DFT results

Formula, Symmetry, Functional, Magnetization μ_0M (PBE) [T]
Sr2MnTeO6, Fm-3m, GGA-PBE, 0.00
Na3Li2Mn6P6, "Cmm2, orthorhombic", GGA-PBE, 0.00